DFT results

Calculations on Pb3In4O9 (space group R32) (on the lattice of Ba3In4O9) with DFT (r2SCAN) yield an average nearest-neighbor distance of 2.255 Å and an average distance from the Pb site to the atoms in its nearest-neighbour shell of 2.617 Å.
With DFT (r2SCAN), we obtain for Ag2Au6GaSb (space group C2) a mean atomic volume of 18.2 Å³ per atom.
Calculations on LiYbSi (space group P-6m2) with MACE-MPA-0 (machine-learned potential) (remark: without LO-TO splitting) yield a highest-frequency Γ mode without LO–TO splitting of 402 cm-1.
Calculations on BaYMn4P4 (space group P4/mmm) (at 3 GPa) with hybrid DFT (HSE06) (remark: doubtful) yield a polycrystalline shear modulus in the Voigt-Reuss-Hill approximation of 43.69 GPa, a Young's modulus (Voigt–Reuss–Hill average) of 108.9 GPa, a C11 of 144.3 GPa, a C12 of 54.54 GPa, a C13 of 38.65 GPa and a C33 of 104.8 GPa.
With r2SCAN+D3(BJ), we obtain for alpha-nitrogen dioxide a polycrystalline shear modulus in the Voigt-Reuss-Hill approximation of 9.64 GPa, a Young's modulus (Voigt–Reuss–Hill average) of 23.48 GPa, a C11 of 32.01 GPa, a C12 of 4.86 GPa and a C44 of 7.64 GPa.
Calculations on Ag7Al (space group Pmmm) with DFT (LDA) yield a N(E) within ~0.2 eV of EF of 0.276 states/eV per atom.
Calculations on ordered Cd0.2Zn0.8O (space group I4/mmm) with SevenNet-0 (machine-learned potential) yield a polycrystalline shear modulus in the Voigt-Reuss-Hill approximation of 45.17 GPa, a Young's modulus (Voigt–Reuss–Hill average) of 124.3 GPa, a C11 of 236.1 GPa, a C12 of 116.1 GPa, a C13 of 145.6 GPa and a C33 of 220.8 GPa.
With hybrid DFT (HSE06), we obtain for TaW4ZrN6 (space group P-6m2) a N(E) within ~0.4 eV of EF of 0.327 states/eV per atom.